First-principles data

Compound	Space group	System	Theory	IP [eV]
Sr2ZnO2I2	I4/mmm, tetragonal	2D sheet, 3 ML	r2SCAN+D3(BJ)	5.43